protonolysis reaction ZrCl₄ + (CH₃)₂NNH₂ → Zr(CH₃N(CH₃)NH)Cl₃ + HCl in the gas phase | ωB97M-V//ωB97X-D3(BJ) | Eckart tunneling factor at the highest transition state (100 °C) 1 | Eckart tunneling factor at the highest transition state (200 °C) 1 | Eckart tunneling factor at the highest transition state (300 °C) 1 | Eckart tunneling factor at the highest transition state (400 °C) 1
Ge–H bond of the Ge cluster Ge(GeH₃)₃–H oxidized by aqueous H₂O₂ in the presence of HCl, 3 more explicit waters, c(etchant) = 1 mol/L, etchant preassembled, oxidation in one step | ωB97M-V/C-PCM//B3LYP-D4 (remark: this method missed its lab check) | Gibbs energy of the reactant complex relative to the separated reactants (25 °C) 64.1 kJ/mol | Gibbs energy of the transition state relative to the separated reactants (Ge-O forms, H-O forms, Ge-H breaks and O-O breaks, 25 °C) 136.9 kJ/mol | Gibbs energy of the product complex relative to the separated reactants (25 °C) -337.3 kJ/mol
oxidation of the Si-Si bond in the SiH₃-SiH₃ cluster (a model for silicon) by H₂O₂ in aqueous medium, 1 M etchant, 2 extra explicit solvent waters, competing path to the lowest found, oxidation in multiple steps | PBE0-D3(BJ)/SMD//B3LYP-D4 (remark: this method missed its lab check; a structure keeps a stray imaginary mode) | Gibbs energy barrier at 25 °C (largest rise from the reactants or any minimum reached first) 122.3 kJ/mol
dissociation of adsorbed CH₃CH₂I into adsorbed CH₂CH₂I and H on CH₂CHCHCH₂-precovered Ru(0001) (2.0 CH₂CHCHCH₂ per nm²), in-plane cell area 1.02 nm² | rev-vdW-DF2 (remark: this method missed its lab check on clean surfaces' barriers; the saddle is mainly another motion than the bond's breaking; the clean surface's value is doubtful; further bonds break past the saddle; the top lies below the separated reactants or products) | energy of the transition state less that on the clean surface, both relative to the gas 0.25 eV
tetragonal Pt₂Si in I4/mmm, No. 139, unsupported Ø 0.45 nm nanowire with [100] axial orientation, made, modeled as a periodic Pt₂Si₂ cell of 4 atoms | r²SCAN | share of the bulk's bonds lost in the ideal cut (bonds of up to 2.97 Å) 50 % | share of undercoordinated atoms in the ideal cut 100 %
tetragonal TiAl in P4/mmm, No. 123, freestanding 1.39 nm thick membrane with (111) surface orientation, made, hkl in the 4-atom cell basis, number of atomic layers = 6 | PBEsol on rescaled r²SCAN geometries (remark: not checked against measurements) | excess energy over the bulk crystal (0 K) 0.270 eV/atom | excess energy per nominal surface area (0 K) 1.89 J/m²
bare Mo(110), one impact of a neutral 25 eV Kr atom, incident along the normal, on a line that passes 0.87 Å from Mo at the top and 0.84 Å from Mo 2.1 Å below the top, slab at 0 K, depths below the host's highest atom, negative above it | r²SCAN molecular dynamics (remark: one trajectory, not a mean) | kinetic energy of the slab (at 51.2 fs) 11.94 eV | kinetic energy of the slab (at 77 fs) 12.31 eV | kinetic energy of the slab (at 104.4 fs) 9.65 eV | kinetic energy of the slab (at 130.3 fs) 5.86 eV | kinetic energy of the slab (at 179.2 fs) 5.27 eV | kinetic energy of the slab (at 203.5 fs) 6.15 eV
Ni(iPr-amd)2 adsorbed on Ni/Si-terminated NiSi(111) precovered with 3.9 I per nm², 1.54 nm² cell, iPr-amd: N,N'-diisopropylacetamidinate | rev-vdW-DF2 | longest C-C bond length within the adsorbate 1.54 Å | Ni-N bond length within the adsorbate 1.90 Å | longest C-N bond length within the adsorbate 1.46 Å | Ni-C bond length within the adsorbate 2.35 Å
isolated neutral Os–Tl atom pair, lowest electronic state found, head-on collision, vs. center-of-mass energy | scalar-relativistic MP2 (remark: not checked against measurements) | distance of closest approach (at 300 eV) 1.037 Å
monoclinic ZrO₂, Ag-for-Zr substitution, total magnetic moment 1 μB for q = 0 and 0 μB for q = -1 | r²SCAN (remark: one charge is never the lowest (negative U); the same atoms are lower as another defect; from an extrapolated curve; such barriers missed their lab check, and real ones can be far lower) | classical capture barrier from the configuration-coordinate curves (electron capture at charge 0) 1.68 eV | Marcus capture barrier (electron capture at charge 0) 1.58 eV
one H₂S molecule on monolayer h-BN (free-standing) with a bicyclic 10-atom pore, one H on each of its 8 edge atoms, at the permeation transition state, relaxed defect with two inequivalent sides, one labeled upper | r²SCAN+rVV10 | harmonic wavenumber of the guest with the sheet held still (highest mode) 2708 cm-1 | harmonic wavenumber of the guest with the sheet held still (2nd highest mode) 2636 cm-1 | harmonic wavenumber of the guest with the sheet held still (3rd highest mode) 1185 cm-1 | harmonic wavenumber of the guest with the sheet held still (4th highest mode) 327 cm-1 | harmonic wavenumber of the guest with the sheet held still (5th highest mode) 202 cm-1 | harmonic wavenumber of the guest with the sheet held still (6th highest mode) 156 cm-1
hexagonal MoP in P-6m2, No. 187, Rh-for-P substitution, element-rich limits at μ_i = μ_i(pure element) or where a vacancy formation energy reaches zero, other compounds neglected | optB86b-vdW on r²SCAN geometries (remark: not checked against measurements) | solution energy (Mo-rich, Rh from bulk Rh) 2.11 eV | solution energy (P-rich, Rh from bulk Rh) 3.48 eV
bare W(110) surface, O atom (in C8H10O2Ru; bonded to C, and to W of the surface) of the adsorbed product of the step Ru(dmbd)(CO)3 → Ru(dmbd)(CO)2* + CO* (dmbd = 2,3-dimethylbutadiene), θ = 0.88 nm⁻² | RPBE ΔSCF on r²SCAN+rVV10 geometries (remark: not checked against measurements; the product may have lower forms) | core-level O 1s binding-energy shift (relative to O bonded to C in gaseous Ru(dmbd)(CO)3, after adding the adsorbate-free surface's work function) -3.59 eV
a-Ga-Zn-O (cation ratio Ga:Zn = 2:1), Ga atom (bonded to 4 O; 2.66 Å from the defect) at an O vacancy with one H 2.0 Å away (charge -1; as H on metal; the missing O was bonded to 2 Ga and 2 Zn; the metals nearest to the vacant site are Ga at 1.5 Å, Zn at 1.6 Å, Ga at 2.0 Å, Zn at 2.7 Å and Zn at 2.8 Å) | HSE06 on r²SCAN geometries (remark: such values missed their lab check; a learned potential made the glass; metals trap two of the electrons; the sign means little, as η is near 1) | quadrupole coupling C_Q of ⁷¹Ga -12.4 MHz
elementary step SiH₂Cl₂* → SiHCl₂* + H* on NbSi₂(10-12) (Si termination) with CH₃ pre-adsorbed at 7.8 per nm², in-plane cell area 1.53 nm² | harmonic transition-state theory on optB88-vdW//rev-vdW-DF2 (remark: the same calculation in rev-vdW-DF2 missed its lab check on clean surfaces' barriers; the surface itself rearranges; the layer rearranges into a higher form than its reference, and a lower one may exist; may include a further rebuilding of the surface; the barrier may be far too high, as the top wasn't joined to the reactant; any barrier to entering the layer is left out; no saddle, as the path falls straight to the products) | log10 of the reaction probability per collision from the gas (300 °C, if the layer doesn't block it) -9.8
initially clean Cu₂O(111) with 4.8 adsorbed HBr molecules per nm², removal of one surface atom as CuBr(g), surface area of 1.24 nm² per cell | r²SCAN+rVV10 (remark: not checked against measurements; a rebuilt layer, which a real surface needn't reach; an upper bound) | removal energy (at the easiest site found, with any ligands taken from the surface) 3.13 eV
reaction Hf(CH3O)(MeCp)(CH3)* → Hf(MeCp)(CH3)* + CH3O* on Hf/N-terminated HfN(100) | r²SCAN+rVV10//rev-vdW-DF2 (remark: this method puts whole depositions too far uphill) | reaction energy (each species adsorbed separately) 0.42 eV
SiO₂-covered Si₃N₄, interstitial Si (charge -2; 5.8 Å into the amorphous Si3N4 from the interface; nearest its centre are Si at 0.0 Å, H at 1.4 Å and N at 1.7 Å) in a stack | PBEsol on HSE06 geometries (remark: atoms' shifts narrowly missed their lab check; one small model of the interface; includes a wider rearrangement of the stack; a bond of the stack has broken) | initial-state Si 2p binding-energy shift caused by the defect (one atom 3.1 Å from the defect's centre) -0.98 eV | initial-state N 1s binding-energy shift caused by the defect (one atom 3.2 Å from the defect's centre, the lower in value of 2 sorts there) -1.13 eV | initial-state N 1s binding-energy shift caused by the defect (one atom 3.2 Å from the defect's centre, the higher in value of 2 sorts there) -0.93 eV | initial-state N 1s binding-energy shift caused by the defect (one atom 3.3 Å from the defect's centre, the lower in value of 2 sorts there) -2.57 eV | initial-state N 1s binding-energy shift caused by the defect (one atom 3.3 Å from the defect's centre, the higher in value of 2 sorts there) -0.96 eV | initial-state N 1s binding-energy shift caused by the defect (one atom 3.4 Å from the defect's centre) -0.47 eV
InAs in F-43m, under a constant hydrostatic pressure of 8 GPa, in tension along [100], other stresses relaxed, stress and strain counted from the hydrostatic state | PBEsol | true tensile stress (at 1% tensile strain) 0.45 GPa | true tensile stress (at 2.5% tensile strain) 1.18 GPa | true tensile stress (at 5% tensile strain) 2.53 GPa | true tensile stress (at 7.5% tensile strain) 4.10 GPa | true tensile stress (at 10% tensile strain) 5.80 GPa | true tensile stress (at 12.5% tensile strain) 7.63 GPa
the aqueous conversion of [Sr(C2HO4)(H2O)6]⁺ (dodecahedral, singlet, ligand bound by 2 carboxyl O, protonated at carboxyl O) to [Sr(C2HO4)(H2O)7]⁺ (dodecahedral, singlet, ligand bound by 1 carboxyl O, protonated at carboxyl O), balanced by liquid water; ligand, in any protonation state: oxalate | ωB97M-V/SMD//B3LYP-D4 with no outer waters (remark: not checked against measurements) | standard Gibbs energy change at 25 °C 18.4 kJ/mol
dissociation of SiH₃CH₃* into CH₃* and SiH₃* on the Si-terminated NiSi₂(111) slab precovered by CH₂CHCH₂ at 5.2 per nm², in-plane cell area 1.15 nm² | rev-vdW-DF2 (remark: this method missed its lab check on clean surfaces' barriers; the layer has a lower arrangement that the search missed; the barrier may be too high, as the path starts above the reactants' lowest state; the layer rearranges into a higher form than its reference, and a lower one may exist; the search may have missed a lower arrangement of the layer; it binds differently on the clean surface) | energy of the transition state less that on the clean surface, both relative to the gas 1.72 eV
reaction of [Cu(H₂O)₄]⁺ with C₅H₁₀NO₂S⁻ in water yielding dissolved [Cu(C₅H₁₀NO₂S)(H₂O)₂] plus 2 H₂O, ligand, in any protonation state: L-methioninate | ωB97M-V/SMD//B3LYP-D4 with 12 explicit outer waters (remark: this method missed its lab check; the method's mean absolute error on like measurements is 2.5 log units) | log10 of the binding constant at 25 °C 8.8 | standard Gibbs energy of reaction at 25 °C -50.4 kJ/mol
atomic H adsorbed on Si-terminated TaSi₂(10-12) precovered with 5.9 Si per nm², in-plane cell area 1.53 nm² | RPBE//rev-vdW-DF2 (remark: the same calculation in rev-vdW-DF2 missed its lab check on clean surfaces; the search may have missed a lower arrangement of the layer) | formation energy (against H2(g)) -0.25 eV | change in adsorption energy from the clean surface (positive if weaker) -0.03 eV
CN(ads) → C(ads) + N(ads) on CoAl(110) with Al/Co termination | harmonic transition-state theory on rev-vdW-DF2 (remark: this method missed its lab check on barriers) | log10 of the backward rate constant in s⁻¹ (300 °C, per site at unit coverages) -4.7
beta-Ga2O3 in C2/m, Mg on Ga's site next to a vacancy of Ga, on the Ga site with 4 O neighbours at a mean 1.84 Å and the Ga site with 6 O neighbours at a mean 2.00 Å, net spin 1 μB at charge +1 and 2 μB at charge 0, in a metastable form at charge +1 and 0 | HSE06 (remark: the same atoms are lower as another defect; may be a broken-symmetry spin state; one charge is never the lowest (negative U); the pair isn't bound at some charges; such values missed their lab check) | relaxation energy (charge +1, from the geometry of charge 0) 1.07 eV | Huang Rhys factor (charge +1, from the geometry of charge 0) 26 | effective phonon energy (charge +1, along the +1/0 configuration coordinate) 35 meV | relaxation energy (charge 0, from the geometry of charge +1) 1.14 eV | Huang Rhys factor (charge 0, from the geometry of charge +1) 26 | effective phonon energy (charge 0, along the +1/0 configuration coordinate) 37 meV
w-ZnO with 4.17% Ti and 4.17% compensating vacancies on the cation sublattice, zero stress, single Zn₄₄Ti₂O₄₈ SQS, homogeneous polarization switching via the nonpolar h-BN-like phase | HSE06 on r²SCAN+rVV10 geometries (remark: not checked against measurements) | switching barrier 91.2 meV per formula unit
monoclinic HfO₂, Sc-for-Hf substitution neighboring Li in an interstitial position, charge +1, spin 1/2, about C1 symmetry, nucleus: Li with 5 O at 1.83 to 2.14 Å, 1 Sc at 2.43 Å and 2 Hf at 2.66 to 2.81 Å, part of the defect, 2.14 Å from the atom with the most spin | HSE06 | isotropic ⁷Li hyperfine coupling a -3.61 MHz | axial ⁷Li hyperfine coupling b (A∥ = a + 2b) 2.16 MHz | quadrupole coupling eQVzz/h of ⁷Li 0.21 MHz | field-gradient asymmetry η 0.60 | net spin on the atom (in its Voronoi cell) -0.004 electrons | net p spin on the atom (in its PAW sphere) -0.001 electrons
tetragonal MoSi₂ in I4/mmm, No. 139, bound B–vacancy pair, with the vacancy on the Si site,, 5 Si and 5 Mo around the boron atom | r²SCAN+rVV10 on rescaled r²SCAN geometries (remark: not checked against measurements) | binding energy of interstitial B to the vacancy (positive if they attract, without zero-point energy) 2.92 eV | binding energy of interstitial B to the vacancy (positive if they attract, with zero-point energy from r2SCAN) 2.98 eV
near-interface V_O, SiO₂ on the polar faces of Al₀.₂₅Ga₀.₇₅N, a-SiO₂, 1.0 Å from interface 1 on metal-polar Al₀.₂₅Ga₀.₇₅N(0001), 1 Al + 1 Si nearest neighbours | HISS (remark: one site in one model; a metastable level in HSE06; the same calculation in HSE06 missed its lab check) | transition level above valence band of Al0.25Ga0.75N (+1/0) 2.35 eV
unmodified RuO₂ (110) surface, ordered monolayer of the amine C8H19N (R-NH2 → RNH2*, R = octyl), packing density 5.1 molecules/nm², 2 per supercell | r²SCAN+rVV10 on rev-vdW-DF2 geometries (remark: not checked against measurements; r2SCAN+rVV10's magnetism here may be an artefact; without spin, though the layer may be magnetic) | reaction energy per molecule (from the uncoated surface and the gas, negative if favourable) -2.10 eV
HfZrO₄ in Pc, No. 7, Mn-for-Hf substitution, polar orthorhombic phase, Hf and Zr in alternate (001) planes, charge -2, spin 5/2, about C1 symmetry, nucleus: Zr with 7 O at 2.06 to 2.26 Å, 3.43 Å from the atom with the most spin | PBEsol on HSE06 geometries (remark: hardly checked against measurements for such a metal; the isotropic part is numerically unsure by about 3 MHz; the isotropic part lacks core polarization) | isotropic ⁹¹Zr hyperfine coupling a -0.43 MHz
α-cristobalite SiO2(101) with 4.9 single silanols per nm², band of the twist of CH2 bonded to two C (mixed with the wag of CH2 bonded to two C; the higher in wavenumber of 2 such; one mode per cell) at the reacting site after the step Ru(chd)(CO)3 → Ru(chd)(CO)2* + CO (chd = 1,3-cyclohexadiene), 1.6 nm² cell | r²SCAN+rVV10 (remark: the product may have lower forms) | share of the named motion in the band 41 %